According to r2SCAN-D4/SMD//B3LYP-D4 with no outer waters, the aqueous conversion of [TiO(C2H3O2)2(H2O)2] (distorted pentagonal bipyramidal, singlet, ligand bound by 4 carboxyl O) to [Ti(C2H3O2)(C2H4O2)(OH)3] (octahedral, singlet, ligand bound by 3 carboxyl O, protonated at carboxyl O) (balanced by liquid water; ligand, in any protonation state: acetate) (remark: not checked against measurements) has a ΔG° at 25 °C of 2.0 kJ/mol.

According to HSE06 on r2SCAN geometries, an O atom (bonded to 1 Ga and 2 Zn; 2.68 Å from the defect) at interstitial H (charge -1; as H on metal; nearest metals Zn at 1.6 Å, Zn at 1.8 Å, Ga at 2.8 Å, Ga at 2.9 Å and Ga at 3.1 Å) in gallium zinc oxide (amorphous, 1 Ga per 2 Zn) (remark: such values missed their lab check; a learned potential made the glass; usually not the lowest form at this charge) has a ¹⁷O C_Q of 5.52 MHz.

At the DFT (PBEsol) level, Zn-site Ni (Ni_Zn) in wurtzite ZnO (defect charge +1, spin magnetic moment 3 μ_B) shows a d_Ni–O (4 nearest O) of 1.89 angstrom and a Ni–O bond-stretching force constant (4 nearest O neighbours) of 7.4 eV/Å².

According to rev-vdW-DF2, the band of the O-H stretch of weakly hydrogen-bonded OH bonded to Si (the higher in wavenumber of 2 such; one mode per cell) at the reacting site before the step O-H* + O-MoCl4* → (O)2MoCl3* + HCl (earlier: MoCl5 binds at O-H and loses Cl as HCl) on amorphous SiO₂ surface model (OH coverage = 4.1 nm⁻²) (cell area 1.5 nm²) (remark: one small patch, and a learned potential made the glass) has a d_avg of the bonds involved in the stretching mode of 0.975 angstrom.

At the r2SCAN on r2SCAN+rVV10 geometries level, a free-standing (-201) film of 4 cation layers cut from β (C2/m) Ga2O3 (indexed on a 12.2 × 3.0 × 5.8 Å cell, bare) (remark: not checked against measurements; the film left that phase as it relaxed, and what it became depends on the search) shows a surface excess energy per unit area relative to the parent crystal, averaged over both sides of 1.100 J/m2, an energy relative to the bulk β (C2/m) phase of 385.0 meV per cation and an absolute vacuum-level difference between the two surfaces of 0.00 eV.

At the r2SCAN+rVV10 level, a wurtzite Al₀.₇₅Sc₀.₂₅N(0001) thin-film capacitor with its top and bottom Cu(111) electrodes shorted together (film: 8 cation layers, single domain, alloy ordering: zigzag minority-cation chains, electrodes: FCC Cu strained to film, interfaces: abrupt) (remark: not checked against measurements) shows a normal component of the electric field within the film (negative if directed against the polarisation) of 0.4 MV/cm.

At the DFT-LDA level, rocksalt MgO with 6 Mg replaced by Be in a supercell of 16 formula units (single stress-free SQS cell, P1, axes a_pc ≤ b_pc ≤ c_pc) (remark: the same calculation in r2SCAN+rVV10 missed its lab check; the rock-salt cell is probably only metastable; the rock-salt cell is far from its ideal form) shows a wavenumber of the soft transverse optical phonon polarised along a of 75 cm^-1, a frequency of the soft mode polarized along b of 508 cm^-1, a soft-mode frequency along the c axis of 251 cm^-1, a soft-mode share of the a-axis lattice permittivity of 0.38, a fractional soft-mode contribution to ε_ion along b of 0.07 and a proportion of the ionic dielectric response along c arising from the soft phonon of 0.13.

At the r2SCAN+rVV10 level, perovskite SrTiO3 with 1 Zr for Ti in 4 formula units ((001) film at 0% biaxial strain, space group P1) (remark: not checked against measurements; for one orientation of the dopants) shows an effective coordination number (ECN) of zirconium of 6, a largest zirconium shift from the ideal position of 0.04 angstrom, an average length of the bonds to titanium of 1.949 angstrom, a shortest Ti bond length of 1.856 angstrom, an effective coordination number (ECN) of titanium of 5.6 and a largest titanium shift from the ideal position of 0.14 angstrom.